SevenNet-l3i5 (machine-learned potential) run on Ba3SrCu4Sb4 (C2/m) finished: transverse speed of sound in a polycrystal = 1.812 km/s, elastic Debye temperature = 196.6 K
DFT-PBEsol run on ZnNi2Sb (Fm-3m), keeping the MgNi2Sb lattice finished: magnetic moment = 0.00 μB per atom